Computed values

Ru4Al3B2 (P4/mmm) was studied in optB88-vdW, where its density of states within about 0.4 eV of the Fermi level equals 0.281 states/eV per atom.

Within PBEsol, neutral antisite copper on the titanium sublattice in Ti2CoCuAl4 (R-3m) (32-atom cell) is found to have a density of states within about 0.4 eV of the Fermi level of 0.713 states/eV per atom.

Within r2SCAN, W substituting for Ir (site 1 of 2) in TaIr (Pmma) (1 in 12) is found to have a density of states within about 0.4 eV of the Fermi level of 0.729 states/eV per atom.

Within HSE06, Mg3AgIn12 (P4/mmm) is found to have a density of states within about 0.4 eV of the Fermi level of 0.346 states/eV per atom.

Within r²SCAN+SOC, gold replacing zinc (site 2 of 2) in Rh3Zn (R-3m) (1 in 9) is found to have a density of states within about 0.4 eV of the Fermi level of 1.127 states/eV per atom.

Within r²SCAN+rVV10, TiMnTe4 (P-3m1) is found to have a density of states within about 0.4 eV of the Fermi level of 0.463 states/eV per atom, a spin polarisation near the Fermi level of 44.58 % and a largest spin moment on one atom of 3.628 μB.

Within HSE06+D3(BJ), NbSn2Se2S4 (C2/m) is found to have a density of states within about 0.4 eV of the Fermi level of 0.175 states/eV per atom and an energy of mixing from NbSn2S6 and NbSn2Se6 in the C2/m structure of 11.90 meV/atom.

Within LDA, a neutral F interstitial in In5AlN3P3 (P3m1) (36-atom cell) is found to have a density of states within about 0.4 eV of the Fermi level of 0.128 states/eV per atom.